First-principles data

Calculations on the reaction N-H* + Al(OMe)3 → N-Al(OMe)2* + MeOH (first ligand exchange) on β-Si₃N₄(0001) slab with 6.0 NH₂ and 6.0 NH surface sites per nm² (1.50 nm² supercell) with r²SCAN+rVV10 yield a length of the new Al-N bond in the product of 1.83 Å.